First-principles data

- a regular Si-Si bond with added H near the interface of SiO2 on relaxed Si0.25Ge0.75(001), 0.7 Å into the Si0.25Ge0.75 from interface 2: HISS (remark: one site in one model; not checked against measurements) passivation reaction energy relative to H2 molecules, with the Fermi level at Si0.25Ge0.75 midgap (negative if exothermic) 0.99 eV
- substitutional nitrogen (N_O) with additional hydrogen near the a-SiO2/a-InGaZnO4 heterointerface, 1.3 Å into the amorphous SiO2 from interface 1: r²SCAN (remark: one site in one model; not checked against measurements) defect passivation energy, H2 molecule reference, mid-gap Fermi level of amorphous InGaZnO4 (negative = energy released) -2.56 eV
- complex of one nitrogen vacancy and 2 hydrogen atoms near the interface of Si3N4 on Si(001), 0.3 Å into the amorphous Si3N4 from interface 1: HSE (remark: one site in one model; the defect moves or rebonds away from this site; not checked against measurements) passivation energy relative to H2 molecules (negative if exothermic) with the Fermi level at Si midgap -3.14 eV
- an O vacancy with added H near the interface of SiO2 on Si(001), 5.3 Å into the amorphous SiO2 from interface 1: HSE (remark: one site in one model; not checked against measurements) passivation energy relative to H2 molecules (negative if exothermic) with the Fermi level at Si midgap 1.00 eV